Simulation summary

Ta2NbC2Si in I4mm, on the lattice of Ta2VC2Si
functional: MS0
density of states within about 0.2 eV of the Fermi level: 0.220 states/eV per atom

MoNi3 in #194
functional: BLYP
density of states within about 0.2 eV of the Fermi level: 1.057 states/eV per atom

ZnScSe2 in P4/mmm, on the lattice of MgScSe2
functional: DFT (r2SCAN)
density of states within about 0.2 eV of the Fermi level: 0.427 states/eV per atom
mean Fermi velocity: 6.235 10⁵ m/s
Drude plasma energy (mean over directions): 4.875 eV
Drude plasma energy (in the basal plane): 5.214 eV
Drude plasma energy (along c): 4.114 eV
resistivity times mean free path, ρλ (mean over directions): 14.33 10⁻¹⁶ Ω m²

CSc2SiTi in #123, using the Sc2TiGaC cell parameters
functional: hybrid DFT (HSE06)
density of states within about 0.2 eV of the Fermi level: 0.539 states/eV per atom

AgAu3 in #25
functional: r2SCAN-L
density of states within about 0.2 eV of the Fermi level: 0.317 states/eV per atom
mean Fermi velocity: 11.05 10⁵ m/s

IrTi4Zn3 in #123, using the Sc4IrZn3 cell parameters
functional: r2SCAN+SOC
density of states within about 0.2 eV of the Fermi level: 0.886 states/eV per atom

LaRu2GeP in I4mm, +1% biaxial strain in the (001) plane
functional: DFT-PBEsol
density of states within about 0.2 eV of the Fermi level: 0.433 states/eV per atom
energy relative to the unstrained cell: 3.204 meV/atom
mean in-plane stress, positive in tension: 3.053 GPa

Cu2STe2 in #12, biaxially strained by -1.5% in the (001) plane
functional: DFT (r2SCAN)
density of states within about 0.2 eV of the Fermi level: 0.440 states/eV per atom
energy relative to the unstrained cell: 1.669 meV/atom
mean in-plane stress, positive in tension: -0.790 GPa

CrRuTaV in #99
functional: mBEEF
density of states within about 0.2 eV of the Fermi level: 0.346 states/eV per atom
mean Fermi velocity: 4.096 10⁵ m/s

L12 Ir3Ti
functional: TPSS
density of states within about 0.2 eV of the Fermi level: 0.665 states/eV per atom
mean Fermi velocity: 4.775 10⁵ m/s

Ge2MgPtSr in #119
functional: DFT (r2SCAN)
density of states within about 0.2 eV of the Fermi level: 0.312 states/eV per atom

SrPd2In in P63/mmc, +1% uniaxial strain along [11-20]
functional: DFT-PBEsol
density of states within about 0.2 eV of the Fermi level: 0.475 states/eV per atom
energy relative to the unstrained cell: 0.495 meV/atom
uniaxial stress, positive in tension: 0.827 GPa

MoW3 in #63
functional: DFT-PBEsol
density of states within about 0.2 eV of the Fermi level: 0.472 states/eV per atom

CaP in #12
functional: DFT (r2SCAN)
density of states within about 0.2 eV of the Fermi level: 0.085 states/eV per atom

AgGaSr in #44
functional: DFT (r2SCAN)
density of states within about 0.2 eV of the Fermi level: 0.462 states/eV per atom
Drude plasma energy (mean over directions): 3.478 eV
resistivity times mean free path, ρλ (mean over directions): 23.43 10⁻¹⁶ Ω m²

InTiZnGa in Pmmm
functional: AM05
density of states within about 0.2 eV of the Fermi level: 0.312 states/eV per atom
mean Fermi velocity: 6.367 10⁵ m/s